DFT-r2SCAN gives face-centered cubic thorium a real part ε1 of the complex permittivity for 633 nm light of -19 and an imaginary permittivity ε″ at 633 nm of 35. r2SCAN+rVV10 gives Ba2ScAlS5 (Cmc21) a C11 of 108 GPa, a C12 of 30.2 GPa, a C13 of 35.1 GPa, a C22 of 65.9 GPa, a C23 of 40.1 GPa and a C33 of 69.3 GPa.